According to r²SCAN, K$_{3}$Tl$_{3}$ZrO$_{8}$ (R$\bar{3}$m) has a ⟨V$_{Bader}$⟩(K) of 18.9 Å^3, a ⟨V$_{Bader}$⟩(Tl) of 16.6 Å^3, a ⟨V$_{Bader}$⟩(Zr) of 10.2 Å^3 and a ⟨V$_{Bader}$⟩(O) of 15.5 Å^3.

At the r²SCAN level, B1 ScN shows a ⟨V$_{Bader}$⟩(Sc) of 8.7 Å^3 and a ⟨V$_{Bader}$⟩(N) of 14.1 Å^3.